DFT results

crystal & method & work per unit area to rigidly separate the interface [J/m2] & interlayer distance [Å] & contact work function [eV] & shift of the vacuum level caused by the 2D overlayer [eV] \\
\hline
ML WSSe (Se side down) contacted by RuAl(110) & r2SCAN+rVV10 & 1.065 & 2.578 & 4.835 & 0.116 \\